[hybrid DFT (HSE06)] Zr₇N₈ [P-1, No. 2]: computed bandgap = 0.00 eV
[DFT (r2SCAN)] Ti₄Mo₂Al₃C₃ [C2/c, No. 15]: ⟨q_Bader⟩(Ti) = 1.43 e, ⟨q_Bader⟩(Mo) = 0.33 e, ⟨q_Bader⟩(Al) = -0.34 e, ⟨q_Bader⟩(C) = -1.80 e
[DFT (r2SCAN)] Mg₂PuN₃ [Pnma, No. 62]: computed smallest direct gap = 1.22 eV, computed Eg^SOC = 0.73 eV
[DFT (r2SCAN)] Hf₃TiAs₂P₂ [P3m1, No. 156]: ⟨q_Bader⟩(Hf) = 1.73 e, ⟨q_Bader⟩(Ti) = 1.48 e, ⟨q_Bader⟩(As) = -1.46 e, ⟨q_Bader⟩(P) = -1.87 e
[DFT (r2SCAN)] Sc₆PtSn₂ [P-62m, No. 189]: reflectivity at 450 nm = 39 %, reflectivity at 550 nm = 41 %, reflectivity at 633 nm = 42 %, reflectivity at 650 nm = 44 %
[r²SCAN+rVV10] AgGaSnS₄ [I-4, No. 82]: elastic stiffness constant C16 = -0.2 GPa
[r²SCAN+U] vanadium(III) fluoride [C2/c, No. 15]: ΔE_hull = 0.0 meV per atom, crystallographic density Dx = 3.57 g cm⁻³ [measured: VF3 (R-3c): density = 3.36 g/cm³ (292 K, pycnometer)]
[hybrid DFT (HSE06)] C₆H₁₄N₈O₁₀S [C2/c, No. 15]: computed bandgap = 4.38 eV
[DFT (r2SCAN)] Ti₃Pt₄Zn₂ [C2/m, No. 12]: DOS at EF with SOC = 0.71 per eV per atom, SOC-corrected cohesive energy = 4.95 eV per atom
[r²SCAN+rVV10] CsKTlBi [F-43m, No. 216]: DOS effective mass md* of the conduction band = 0.97 m_e, conduction band effective density of states Nc at 300 K = 2.4e+19 cm⁻³, E_CB2 − E_CB1 = 1.07 eV, effective hole mass = 0.36 m_e, mh* (DOS) = 1.1 m_e, VB effective density of states at 300 K = 3e+19 cm⁻³
[DFT (r2SCAN)] ordered In₀.₁₂₅Ga₀.₈₇₅N [Cm, No. 8]: hole effective mass along the b axis = 1.4 m_e, hole effective mass at 2 degrees from the direction perpendicular to the ab plane = 1.5 m_e, mh at 2° to [100] = 2.0 m_e
[hybrid DFT (HSE06)] KLiTe [P4/nmm, No. 129]: computed bandgap = 3.37 eV
[r²SCAN shifted to the HSE06 gap] Na₂HoWO₄(PO₄) [Ibca, No. 73]: refractive index in the long-wavelength limit = 1.70, electronic contribution to the dielectric constant = 2.91, refractive index at 589 nm = 1.73, birefringence in the long-wavelength limit = 0.040, refractive-index anisotropy at 589 nm = 0.042, Abbe value = 48
[DFT (r2SCAN)] Zr₂Ti₄N₃S₃ [C2/c, No. 15]: E_form = -1.75 eV per atom
[r²SCAN+rVV10] Rb₂PdIBr₃ [Amm2, No. 38]: computed SOC-corrected minimum direct gap = 1.12 eV
[hybrid DFT (HSE06)] YWN₃ [Cmcm, No. 63]: computed smallest direct gap = 2.52 eV, computed Eg^SOC = 2.08 eV, computed SOC-corrected minimum direct gap = 2.54 eV
[r²SCAN+U] Ca₂Ni₂O₅ [Pbam, No. 55]: density of states at the Fermi level = 0.25 per eV per atom
[DFT (r2SCAN)] Cr4Ni15Ga [P4/mmm]: volume dependence of the magnetic moment, ∂ln m/∂ln V = 2.07, bulk modulus = 195 GPa
[DFT (r2SCAN)] Ca₃Pt₄Ge₄ [Immm, No. 71]: reflectivity at 450 nm = 49 %, reflectivity at 550 nm = 53 %, reflectivity at 633 nm = 52 %, reflectivity at 650 nm = 52 %
[DFT (r2SCAN)] Ti₂Al₃ [P4/m, No. 83]: ⟨q_Bader⟩(Ti) = 0.82 e, ⟨q_Bader⟩(Al) = -0.55 e
[DFT (r2SCAN)] Sr₂Rh₃Si [R-3m, No. 166]: ratio of absorption cross-section to particle volume for a small sphere suspended in water at wavelengths of 400 to 700 nm = 20 μm²/μm³, ratio of absorption cross-section to particle volume for a small sphere suspended in water at wavelengths of 700 to 1350 nm = 5.2 μm²/μm³
[DFT (r2SCAN)] UCuSb2 [P21/m]: number of electrons in occupied 6d states per U atom = 2.7, number of electrons in occupied 5f states per U atom = 3.1, occupied U 5f band centre relative to EF = -0.60 eV, number of electrons in occupied 3d states per Cu atom = 9.7, occupied Cu 3d band centre relative to EF = -3.36 eV, number of electrons in occupied 5s states per Sb atom = 1.5
[DFT (r2SCAN)] NiAl₂Si [P-3m1, No. 164]: color coordinate L* = 77, CIELAB a* (+ red, − green) = 1, b* = 2, C*ab = 2
[DFT (r2SCAN)] ScTi₂Pt₃ [P2/m, No. 10]: DOS at EF with SOC = 0.57 per eV per atom, SOC-corrected cohesive energy = 5.83 eV per atom
[DFT (r2SCAN)] NiIr₅ [Pmmn, No. 59]: elastic stiffness constant C11 = 538 GPa, elastic stiffness constant C12 = 237 GPa, elastic stiffness constant C13 = 249 GPa, elastic stiffness constant C22 = 623 GPa, elastic stiffness constant C23 = 173 GPa, elastic stiffness constant C33 = 624 GPa
[r²SCAN+U] CsSrCrO₄ [P2₁/m, No. 11]: me*[010] = 3.3 m_e, electron m* (∥ a) = 3.9 m_e, effective mass of electrons along the ab-plane normal = 22 m_e
[DFT (r2SCAN)] YNi₄Sn [F-43m, No. 216]: computed bandgap = 0.00 eV
[r²SCAN+rVV10] PmGdO₂I₂ [P4mm, No. 99]: energy offset ΔE to the next same-spin valence band = 0.00 eV
[DFT (r2SCAN)] Ba₂SrMoO₆ [C2/m, No. 12]: elastic stiffness constant C11 = 192 GPa, elastic stiffness constant C12 = 62.0 GPa, elastic stiffness constant C13 = 84.9 GPa, elastic stiffness constant C22 = 175 GPa, elastic stiffness constant C23 = 93.3 GPa, elastic stiffness constant C33 = 168 GPa
[DFT (r2SCAN)] Mg₂MnTaN₄ [P2/m, No. 10]: nearest-neighbour Mn–N distance = 2.04 Å, nearest-neighbour Ta–N distance = 2.06 Å, nearest-neighbour Mg–N distance = 2.18 Å
[r²SCAN+U+rVV10] Cs3Cu2CdBr9 [P-3m1]: volume per atom = 29.4 Å^3/atom
[DFT (r2SCAN)] La₇Ru₃ [Pnma, No. 62] (remark: metallic, and in good metals electrons carry most of the heat): Pugh ratio (K/G) = 2.68, P-wave velocity VP = 2.90 km s⁻¹, shear sound velocity = 1.45 km s⁻¹, mean sound velocity vm = 1.63 km s⁻¹, ΘD = 156 K, minimum lattice thermal conductivity = 0.34 W/m-K